Calculated properties

We ran rev-vdW-DF2 on the band of the bend of OH bonded to Si (mixed with the skeletal bend at CH bonded to two C and Hf; the lower in wavenumber of 2 such; one mode per cell) at the reacting site after the step O-H* + Hf(MeCp)2Me(OMe) → O-Hf(MeCp)2(OMe)* + CH4 on (101) surface of α-cristobalite SiO$_{2}$ with 4.9 Q³ silanols/nm² (1.6 nm² cell) (remark: such values missed their lab check in r2SCAN+rVV10; the product may have lower forms) and found that its harmonic wavenumber is 850 cm-1.